According to DFT-r2SCAN, PdNi2AgSn2 (space group Cmmm, #65) ((100) biaxial strain, ε = +2.4%) has a unit cell dimension a of 5.344 Å, a unit cell dimension b of 9.513 Å, a c-axis lattice parameter of 4.303 Å, a D_calc of 8.640 g/cm³, a mean NN distance of 2.645 Å and a shortest Pd–X distance (X in the first shell) of 2.672 Å.
According to DFT-r2SCAN, Ti4ZnAlN2 (space group P-6m2, #187) has an enthalpy of formation of -1.23 eV/atom.
At the DFT-PBEsol level, La2AgSi3 (space group P-6m2, #187) shows a single-crystal elastic constant C33 of 119.4 GPa, a single-crystal elastic constant C44 of 59.13 GPa, an intraband plasma frequency ωp (isotropic average) of 3.699 eV, a ħω_p,ab of 4.335 eV, a Drude plasma frequency for light polarized along c of 1.861 eV and a bulk resistivity × MFP, directional mean of 16.75 10⁻¹⁶ Ω m².
According to MS1, Ca2MgNBi (space group P4/mmm) has a volume of 21.7 Å³ per atom.
According to DFT-r2SCAN, Cd2Zr3O8 (space group C2/m) (-1.6% uniaxial strain along [001]) (remark: without LO-TO splitting) has a highest optical phonon frequency at Γ of 660 cm^-1.
At the HSE12 level, InB4N3As2 (space group R3m) shows a volume of 10.8 Å³ per atom.
According to r2SCAN+SOC, Ta5VCN5 (space group P3m1) has an enthalpy of formation of -1.13 eV/atom.
According to GW (G0W0 from HSE06), Sc2TeS2 (space group Cc, #9) has a computed energy gap of 1.46 eV.
According to SOGGA, MgCdSe2 (space group R3m) has a volume of 26.9 Å³ per atom.
At the PBEsol+DMFT level, W2CrSi2C5 (space group P3m1, #156) shows a long-time d-shell moment in the paramagnet (maximum over sites) of 1.013 μ_B, a largest instantaneous d-electron local moment of 2.115 μ_B and a quasiparticle mass enhancement factor m*/mb of 1.693.
At the rVV10 level, AuGaSSe (space group R3m) (remark: without LO-TO splitting) shows a highest optical phonon frequency at Γ of 276 cm^-1.
According to DFT-r2SCAN, La2RuAg (space group P21/m, #11) has an enthalpy of formation of -0.31 eV/atom.